First-principles data

## bilayer of GaSe-type GaInTe2 (Te-Ga-In-Te from the bottom) in AbbA AccA stacking, stacking written from the bottom layer up, anion sites capitalized
rev-vdW-DF2 results
remark: not checked against measurements; sensitive to the choice of valence shells
energy difference from the AbbA BaaB stacking: 92.49 meV per unit cell
vertical distance between the nearest atomic planes of adjacent layers: 4.163 Å

## bilayer of GaSe-type Ga2SSe (S-Ga-Ga-Se from the bottom) on GaSe in AbbA AccA stacking, stacking notation starts at the bottom, capitals mark anions, common in-plane lattice imposed on the layers
DFT (LDA) results
remark: not checked against measurements
energy difference from the AbbA BaaB stacking: 55.34 meV per unit cell
vertical distance between the nearest atomic planes of adjacent layers: 3.772 Å
potential step ΔV (upper minus lower vacuum): 238.5 mV

## antiparallel bilayer of GaSe-type InTe with its upper layer shifted 1/6 of the cell's long diagonal from AbbA AccA stacking, sites lettered from the bottom, anions in capitals, AbbA BaaB is at 1/3
r²SCAN+rVV10 results
remark: not checked against measurements
energy difference from the AbbA BaaB stacking: 62.12 meV per unit cell
vertical distance between the nearest atomic planes of adjacent layers: 3.890 Å

## a bilayer of GaSe-type In2SeTe (Te-In-In-Se from the bottom) on GaSe-type In2SeTe (Se-In-In-Te from the bottom) in AbbA AccA stacking, sites lettered from the bottom, anions in capitals
optB86b-vdW results
remark: not checked against measurements; sensitive to the choice of valence shells
energy difference from the AbbA BaaB stacking: 100.55 meV per unit cell
vertical distance between the nearest atomic planes of adjacent layers: 4.082 Å

## an antiparallel bilayer of GaSe-type AlTe with its upper layer shifted 7/12 of the cell's long diagonal from AbbA AccA stacking, sites lettered from the bottom, anions in capitals, AbbA BaaB is at 1/3
r²SCAN+rVV10 results
remark: not checked against measurements
energy difference from the AbbA BaaB stacking: 11.54 meV per unit cell
vertical distance between the nearest atomic planes of adjacent layers: 3.675 Å

## bilayer of GaSe-type GaInS2 (S-Ga-In-S from the bottom) on GaSe midway between AbbA BaaB and AbbA CbbC stacking, stacking notation starts at the bottom, capitals mark anions, common in-plane lattice imposed on the layers
rev-vdW-DF2 results
remark: not checked against measurements; sensitive to the choice of valence shells
energy difference from the AbbA BaaB stacking: 13.13 meV per unit cell
vertical distance between the nearest atomic planes of adjacent layers: 3.258 Å

## bilayer of GaSe-type In2SSe (S-In-In-Se from the bottom) midway between AbbA BaaB and AbbA CbbC stacking, stacking written from the bottom layer up, anion sites capitalized
optB86b-vdW results
remark: not checked against measurements; sensitive to the choice of valence shells
energy difference from the AbbA BaaB stacking: 16.36 meV per unit cell
vertical distance between the nearest atomic planes of adjacent layers: 3.117 Å